Calculations on InGa4Bi in F-43m, No. 216 with r²SCAN yield an imaginary dielectric function ε_2 (interband only) at 3 eV of 5.9 and an imaginary dielectric function ε_2 (interband only) at 5 eV of 1.5.

With r²SCAN, we obtain for SrPd5As2 in Immm a strontium 4d density of states at the Fermi energy per eV per strontium atom of 0.38, a palladium 4d density of states at the Fermi energy per eV per palladium atom of 0.56, an arsenic 4s density of states at the Fermi energy per eV per arsenic atom of 0.029 and an arsenic 4p density of states at the Fermi energy per eV per arsenic atom of 0.79.

Calculations on TaPdPt3 in C2/c, No. 15 with r²SCAN yield a smallest platinum–platinum separation d_min of 2.75 Å, a Pd–Pt nearest-neighbor distance of 2.76 Å and a Ta–Pt nearest-neighbor distance of 2.76 Å.

With r²SCAN, we obtain for monoclinic neodymium dititanate in P2_1, No. 4 a ⟨V_Bader⟩(Nd) of 15.9 Å³, a ⟨V_Bader⟩(Ti) of 7.0 Å³ and a ⟨V_Bader⟩(O) of 13.0 Å³.

Calculations on CsHgHfTe3 in P-1 with r²SCAN+rVV10 yield a smallest mercury–mercury separation d_min of 2.69 Å, a Hf–Te nearest-neighbor distance of 2.79 Å and a Cs–Te nearest-neighbor distance of 3.68 Å.

With r²SCAN+rVV10, we obtain for ScIn2Se4 in R-3m an imaginary dielectric function ε_2 (interband only) at 0.5 eV of 7.7, an imaginary dielectric function ε_2 (interband only) at 0.75 eV of 2.6, an imaginary dielectric function ε_2 (interband only) at 1 eV of 2.2, an imaginary dielectric function ε_2 (interband only) at 1.25 eV of 1.1, an imaginary dielectric function ε_2 (interband only) at 1.5 eV of 1.2 and an imaginary dielectric function ε_2 (interband only) at 2 eV of 1.8.

Calculations on BaCa4Mg2 in Cmmm, No. 65 with r²SCAN yield an unsigned quadrupole coupling constant (QCC) of Mg of 4.28 MHz and a highest NQR transition frequency for Mg of 1.28 MHz.

Calculations on SrTi2Pt2 in I4/mmm, No. 139 with r²SCAN yield a Ti–Pt nearest-neighbor distance of 2.57 Å and a Sr–Pt nearest-neighbor distance of 3.42 Å.

Calculations on Cs2Pr2NpSe6 in C2/m, No. 12 with r²SCAN+rVV10 yield an average electron effective mass of 5.70 mₑ.

Calculations on CuSeF in C2/m, No. 12 with r²SCAN+rVV10 yield a bulk elastic modulus of 39 GPa.

Calculations on Ca2SnVO6 in P2_1/c, No. 14 with r²SCAN+U yield a slope of E_g versus pressure of -6.3 meV/GPa, a theoretical hydrostatic deformation potential of the gap (dE_g/dlnV) of 1.12 eV, a theoretical V(∂E_g^dir/∂V) of 1.01 eV, a logarithmic volume derivative of the magnetic moment of 0.42 and an inverse volume compressibility of 176 GPa.

With r²SCAN+rVV10 shifted to the HSE06 gap, we obtain for Pb2As3O6Cl in Pnma, No. 62 a n (E ∥ a, λ = 589 nm) of 2.12, a refractive index at 589 nm for light polarized along b of 2.15 and a n (E ∥ c, λ = 589 nm) of 2.13.

With r²SCAN+rVV10, we obtain for WMo2Te2S4 in P3m1, No. 156 a L* (CIELAB colour) of 69, an a* value of 1, a CIE b* of -5 and a CIELAB chroma of 5.

Calculations on K4MnCl6 (potassium hexachloromanganate(II)) in Im-3m, No. 229 with r²SCAN+U+rVV10 yield a Pugh ratio (K/G) of 1.50, a longitudinal elastic wave velocity (v_l) of 3.75 km s⁻¹, a speed of sound (transverse waves) of 2.23 km s⁻¹, an average acoustic velocity of 2.46 km s⁻¹, a θ_D of 234 K and a minimum phonon thermal conductivity of 0.46 W/mK.

With r²SCAN, we obtain for Y3Rh4Ge13 in Pm-3n, No. 223 a volume per atom of 18.0 Å^3/atom.

Calculations on Pu2Si2O7 in C2/m, No. 12 with r²SCAN shifted to the HSE06 gap yield a refractive index at 589 nm at 11° to the c axis of 1.75, a 589 nm refractive index along an indicatrix axis inclined at 22° to a of 1.83 and a refractive index at 589 nm for light polarized along b of 1.88.

With r²SCAN, we obtain for Cu3O2(PO4) in Cmc2_1, No. 36 a volume per atom of 11.5 Å^3/atom.

Calculations on PtSeO3 in C2/m, No. 12 with r²SCAN+rVV10 shifted to the HSE06 gap yield a theoretical absorption onset relative to the band gap of 0.79 eV, an E_onset (direct absorption, α = 10/μm) of 3.52 eV, a linear absorption coefficient (direct transitions, 589 nm) of 0.00 per μm and a maximum theoretical PV efficiency for a 0.5-micrometer-thick absorber (direct absorption only) of 5.3 %.

With r²SCAN, we obtain for LaMg6Ag in R-3m a bulk elastic modulus of 41 GPa.

Calculations on CrRh6Al in P4/mmm, No. 123 with r²SCAN yield a logarithmic volume derivative of the magnetic moment of 2.25 and an inverse volume compressibility of 236 GPa.

Calculations on ScPd3Al2 in P4/mmm, No. 123 with r²SCAN yield a scandium 3d density of states at the Fermi energy per eV per scandium atom of 0.69, a palladium 4d density of states at the Fermi energy per eV per palladium atom of 0.21 and an aluminum 3p density of states at the Fermi energy per eV per aluminum atom of 0.25.

With r²SCAN, we obtain for HfCoZn2 in Pmmn, No. 59 a resistivity–mean free path product along the worst axis of 39.7 ×10⁻¹⁶ Ω m².

With r²SCAN, we obtain for Cs2KYF6 in Fm-3m a stiffness matrix element C11 of 73.4 GPa, a stiffness matrix element C12 of 14.9 GPa and a stiffness matrix element C44 of 11.5 GPa.

Calculations on C12H10CdN2O4 in I4_122, No. 98 with r²SCAN+rVV10 yield a heat of formation of -0.31 eV/atom.